Calculated properties

zinc-blende GaN in F-43m, (110) surface, 11.1 Å film | PET-OMat-S (machine-learned potential) | surface energy per unit area: 1.75 J m-2
karrooite (MgTi₂O₅) in Cmcm, #63, (001)-oriented surface, 10.1-Å-thick slab | RPBE (remark: doubtful: it includes the strain energy of another functional's geometry) | surface energy per unit area: 0.93 J m-2
ilmenite-type NiTiO₃, (0001)-oriented surface, 9.2-Å-thick slab | PBEsol+U (remark: doubtful: it includes the strain energy of another functional's geometry) | surface energy per unit area: 1.43 J m-2
GaAlNAs in P3m1, (11-20) surface, 7.0 Å film | RPBE (remark: doubtful: it includes the strain energy of another functional's geometry) | surface energy per unit area: -0.27 J m-2
L12 Au3Ag in Pm-3m, (111) surface, 9.4 Å film | PET-OMAD-S (machine-learned potential) | surface energy per unit area: 0.98 J m-2
half-Heusler NiMnSb in F-43m, (110) surface, 4.1 Å film | GGA-PBEsol | surface energy per unit area: 1.42 J m-2
rhombohedral InGaNSb in R3m, #160, (11-20)-oriented surface, 5.8-Å-thick slab | GGA-PBEsol | surface energy per unit area: 0.50 J m-2
rock-salt CaO in Fm-3m, (001) surface, 9.7 Å film | DFT-LDA | surface energy per unit area: 0.89 J m-2 [experimental value: CaO (Fm-3m): mean surface energy 1.31 J/m² (298 K, surface enthalpy)]